## hafnon (HfSiO4), defect pair of aluminum substituting for silicon and yttrium substituting for hafnium (Al(Si)–Y(Hf)), charge -1, spin 1/2, about Cs symmetry, nucleus: O with 1 Si at 1.63 Å and 2 Hf at 2.11 to 2.29 Å, 2.73 Å from the atom with the most spin, mean of 2 alike
HSE06 results
smallest-magnitude principal value of the ¹⁷O hyperfine tensor: -0.36 MHz
¹⁷O A-tensor eigenvalue of intermediate magnitude: -0.50 MHz
¹⁷O principal hyperfine coupling constant (largest in magnitude): -19.0 MHz
core contribution to the ¹⁷O Fermi contact term: 4.89 MHz

## bare iridium (111) substrate, band of the symmetric C-H stretch of CH3 bonded to N (5 modes per cell) at the reacting site after the step Ti(NMe2)4 → Ti(NMe2)3* + NMe2*, 1.0 nm² supercell
rev-vdW-DF2 results
remark: not checked against measurements; the product may have lower forms
IR band intensity per simulation cell (electric field along the surface normal): 110 km/mol

## wurtzite GaN (P63mc), defect pair of iron substituting for gallium and lithium substituting for gallium (Fe(Ga)–Li(Ga)), charge -2, Cs symmetry, local vibrational mode: the 3rd highest of 9, mainly a stretch of N-Li, in a phonon gap
HSE06 at r²SCAN's lattice results
remark: its lab check passed, but had no case like this
harmonic vibrational frequency: 503 cm^-1

## bare TiO2 anatase (101) surface, Br atom (bonded to H, and to Ti of the surface) of intact adsorbed HBr, adsorbate coverage of 0.86 per nm²
HSE06 ΔSCF on r²SCAN+rVV10 geometries results
remark: its lab check passed, but had no case like this; at best metastable, as a reacted form is lower
BE(Br 3d5/2) relative to E_vac of the surface prior to adsorption (single-line experimental calibration): 76.83 eV

## reaction Rh(Me-amd)(CO)2* → Rh(Me-amd)(CO)* + CO* on Rh(111) precovered with 5.1 C2H5 per nm², 1.57 nm² cell, Me-amd: N,N'-dimethylacetamidinate
r²SCAN+rVV10//rev-vdW-DF2 results
remark: the same calculation in rev-vdW-DF2 missed its lab check on clean surfaces' barriers; the slab's lower magnetic state isn't used
transition-state destabilisation relative to the clean surface, both energies referenced to the gas (positive = less stable): 1.88 eV

## bixbyite In2O3 (Ia-3), Mo on In's site next to a vacancy of In, on the In site with 6 O neighbours at a mean 2.19 Å and the In site with 6 O neighbours at a mean 2.19 Å, net spin 0 μB at charge +2 and 1 μB at charge +1, in a metastable form at charge +1
HISS results
remark: one charge is never the lowest (negative U); the host also self-traps holes; such values missed their lab check
full width at half maximum of the emission band at 0 K for hole capture at charge +1: 0.46 eV

## clean InP(110) surface, recoil ejection of P from the surface, PKA: P, 3 P-In bonds to the surface, depth 0.01 Å below the highest atom, recoil energy 7.278 eV at polar angle 25° from the outward normal, random unblocked azimuth, 1.47 nm² cell, 0 K, single MD trajectory
r²SCAN molecular dynamics results
peak retarding force on the recoiling phosphorus atom: 2.90 eV/Å
upward displacement of the P atom at maximum force: 1.21 angstrom
trajectory angle to the surface normal upon detachment of the phosphorus: 71 deg
in-plane kinetic energy of P on leaving the surface: 1.14 eV
substrate kinetic energy as the phosphorus atom escapes from the surface: 0.63 eV
greatest atomic displacement in the substrate at the instant the recoiling P escapes: 0.83 angstrom

## O_i near the a-HfO2/a-InGaZnO4 interface, 1.1 Å into the amorphous HfO2 from interface 2, bonded to 1 Hf + 1 O + 1 Zn at charge +2, bonded to 3 Hf at charge -2, Fermi level at the VBM of amorphous InGaZnO4, against O2 molecules
HISS results
remark: one site in one model; not checked against measurements
ΔHf (q = 0): 0.94 eV
ΔHf (q = -1): 4.40 eV
ΔHf (q = -2): 6.76 eV